a-GaZnO (Ga:Zn = 1:5), O atom (bonded to 2 Ga and 1 Zn; to 2 Ga and 2 Zn without the defect; 3.73 Å from the defect) at interstitial H (charge -1; as a hydroxyl; nearest metals Zn at 2.2 Å, Ga at 2.3 Å, Zn at 2.5 Å, Zn at 2.6 Å and Zn at 2.7 Å) / LAK on r2SCAN geometries (remark: such values missed their lab check; a learned potential made the glass; metals trap two of the electrons, and in HSE06 such forms are almost never as stable as charge +1; includes a lasting rearrangement of the glass) / nuclear quadrupole coupling constant C_Q of ¹⁷O: 3.99 MHz
a-InGaO (In:Ga = 1:1), O atom (bonded to 2 In and 1 Ga; 3.00 Å from the defect) at an O vacancy holding one H (charge +1; as H on metal; the missing O was bonded to 2 In and 2 Ga; nearest metals In at 2.2 Å, Ga at 2.4 Å, Ga at 2.4 Å, In at 2.8 Å and Ga at 3.4 Å) / HSE06 on r2SCAN geometries (remark: such values missed their lab check; a learned potential made the glass) / nuclear quadrupole coupling constant C_Q of ¹⁷O: 6.25 MHz